First-principles data

| crystal | space group | case | theory | remark | result |
|---|---|---|---|---|---|
| Mo1 Pt1 | #51 | r2SCAN structure, axes b < a < c | HSE | - | Fermi velocity averaged over the Fermi surface 7.26 ×10⁵ m/s |
| Hf1 O2 | #14 | baddeleyite structure, axes a < b < c, β = 100°, in shear on (101) along [010], other stresses relaxed | r²SCAN | - | stored elastic energy under 1.4% shear deformation 0.7 meV atom⁻¹; stored elastic energy under 3.5% shear deformation 4.6 meV atom⁻¹; stored elastic energy under 7% shear deformation 18.1 meV atom⁻¹; stored elastic energy under 10.5% shear deformation 39.6 meV atom⁻¹; stored elastic energy under 14% shear deformation 67.4 meV atom⁻¹; stored elastic energy under 15.8% shear deformation 82.8 meV atom⁻¹ |
| beta-Si3N4 | #176 | complex of B at the Si position and H at an interstitial site (B_Si–H_i), net spin 1 μB at charge -1 and 0 μB at charge -2, in a metastable form at charge -1 | r²SCAN | it has rearranged away from the named sites; one charge is never the lowest (negative U); the pair isn't bound at some charges; the carrier changes its orbital on the way; such barriers missed their lab check, and real ones can be far lower | classical electron capture barrier at charge -1 from the configuration coordinate diagram 1.63 eV; ΔEb for e⁻ capture (Marcus), initial charge state -1 2.25 eV; Eb (Marcus), hole capture, q = -2 0.22 eV |
| diamond cubic Si | - | Al at an interstitial site (Al_i), charge +2, spin 1/2, about Td symmetry, nucleus: Si with 4 Si at 2.36 to 2.43 Å and 1 Al at 2.48 Å, 2.48 Å from the atom with the most spin, mean of 4 alike | r²SCAN on HSE06 geometries | - | local spin population from Voronoi analysis 0.024 electrons |
| Si2H6* → 2 SiH3* on F-precovered Mo(110) (10.7 F/nm²) | - | 1.12 nm² cell | harmonic transition-state theory on rev-vdW-DF2 | this method missed its lab check on clean surfaces' barriers; the layer has a lower arrangement that the search missed; any barrier to entering the layer is left out; only an estimate, as no saddle converged; further bonds break past the saddle | log10 of the reactive sticking coefficient at 300 °C, neglecting site blocking by the layer -1.7 |
| La-doped HfO2/SiO2 gate stack on Si(001) | - | Si atom (bonded to 4 O at 1.59 to 1.66 Å; 0.1 Å into the amorphous HfO2 from the SiO2/HfO2 interface nearest the channel's upper face) in a stack | HSE | one small model of the interface | Si IAO charge (ground state) 1.73 e |
| the gas-phase dissociation Ge(OH)(Me-amd)⁺ → Ge(Me-amd) + OH⁺ | - | Me-amd: N,N'-dimethylacetamidinato | ωB97M-V//ωB97X-D3(BJ) | not checked against measurements | ΔE_diss(0 K) 9.59 eV |
| antipolar o-Hf0.5Zr0.5O2 (100) film (Pbca, freestanding, 6 cation layers thick) | - | indexed on a 10.0 × 5.2 × 5.1 Å cell, Hf and Zr in alternate planes, at +1.5% biaxial strain, bare | LDA on r²SCAN+rVV10 geometries | not checked against measurements | surface energy σ (mean of both faces, relative to the equally strained crystal) 1.9 J/m2; total energy referenced to the zero-strain bulk monoclinic phase (space group P21/c) 621.1 meV per cation; energy of the corresponding bulk at the same strain with respect to unstrained monoclinic (P21/c) bulk 67.9 meV per cation; magnitude of the vacuum-level step across the film 0.00 eV |
| gaseous GaH3(NMe3)⁺ | - | doublet, cation of: trihydrido(trimethylamine)gallium | ωB97X-D3(BJ) | - | Ga Hirshfeld charge 0.48 e; Hirshfeld charge of the least positive terminal H on the central Ga -0.06 e; highest Hirshfeld charge on a terminal H atom bonded to the central Ga 0.02 e; Hirshfeld charge on the trimethylamine ligand 0.53 e; Hirshfeld ρs(Ga) 0.33; min. Hirshfeld spin pop. per terminal H on central Ga -0.01 |
| Rh–Pb pair (neutral atoms, isolated) | - | lowest electronic state found | scalar-relativistic r²SCAN | - | energy spacing of the two most stable electronic configurations identified at an interatomic distance of 1.4 Å 0.10 eV; energy spacing of the two most stable electronic configurations identified at an interatomic distance of 1.5 Å 0.47 eV; energy spacing of the two most stable electronic configurations identified at an interatomic distance of 1.6 Å 0.83 eV; energy spacing of the two most stable electronic configurations identified at an interatomic distance of 2 Å 0.49 eV; energy spacing of the two most stable electronic configurations identified at an interatomic distance of 2.2 Å 0.16 eV; energy spacing of the two most stable electronic configurations identified at an interatomic distance of 2.4 Å 0.02 eV |
| Hf(NMe2)4 adsorbed on hydroxylated anatase TiO2(001), with 4.7 terminal OH per nm² | - | coverage 0.78 per nm², intact | RPBE-D3//r²SCAN+rVV10 | not checked against measurements; the real surface's reconstruction is left out; at best metastable, as a reacted form is lower in r2SCAN+rVV10 | binding energy to the surface (negative if bound) -1.47 eV |
| zinc-blende SiGe | F-43m | Ni on Si's site, an ordered alloy, net spin 1 μB at charge +1 and 2 μB at charge 0 | HSE06 + one-dimensional multiphonon theory | the same atoms are lower as another defect; the spin is unsure; from an extrapolated curve; such values missed their lab check badly, and real capture can be far faster | σp (direct multiphonon, 300 K, q = 0) 4.4e-14 cm²; σp (direct multiphonon, 150 K, q = 0) 8.5e-14 cm²; σp (direct multiphonon, 450 K, q = 0) 2.9e-14 cm²; direct multiphonon hole capture coefficient at 300 K for the defect in charge state 0 7.5e-07 cm³/s; apparent activation energy Eσ for hole capture at charge 0, from the cross-section near 300 K -0.03 eV |